When monoclinic Ta₉Ir (C2/m) (-2% uniaxial strain along [010]) is calculated with DFT-r2SCAN, the lattice constant a is 13.97 Å, the lattice parameter b is 4.557 Å, the length of lattice vector c is 5.709 Å, the ρ_calc is 17.30 g/cc, the avg. NN distance r_NN is 2.797 Å and the shortest bond length from Ta to its first coordination sphere is 2.796 Å.